initially clean Ru(10-10) after adsorption of 26.2 F atoms per nm², surface unit cell of 0.92 nm²
functional: RPBE//r2SCAN+rVV10
remark: a rebuilt layer, which a real surface needn't reach; its electronic state is in doubt; r2SCAN+rVV10 missed its lab check on level shifts; r2SCAN+rVV10's magnetism here may be an artefact
WF: 6.86 eV
modification-induced work function change, ΔΦ: 2.29 eV

4H-silicon carbide (P63mc, No. 186), defect pair of Mg on the Si site and Mg on the Si site (Mg_Si–Mg_Si), 4H polytype, charge -1, spin 3/2, on the hexagonal site of Si and the quasi-cubic site of Si, about C1 symmetry, nucleus: Si with 4 C at 1.81 to 1.89 Å, 3.89 Å from the atom with the most spin
functional: PBEsol on HSE06 geometries
remark: the isotropic part lacks core polarization
isotropic hyperfine constant a(²⁹Si): 6.85 MHz
b(²⁹Si) (A∥ = a + 2b): -0.41 MHz

clean Si(100)-p(2×2) asymmetric-dimer surface after addition of 13.5 F/nm², one impact of a neutral 25 eV Ne atom, normal incidence aimed 0.72 Å from F and 1.81 Å from Si, these being 1.0 Å above and 0.2 Å below the top respectively, slab at 0 K, at F_max on the projectile
functional: r2SCAN
remark: not checked against measurements; one trajectory, not a mean
potential energy U, with U = 0 for the slab at rest and the projectile infinitely far away: 9.46 eV

Nb monomer on bare MgO(100)
functional: rev-vdW-DF2
remark: the same calculation in r2SCAN+rVV10 missed its lab check on barriers
lowest hopping diffusion barrier: 0.597 eV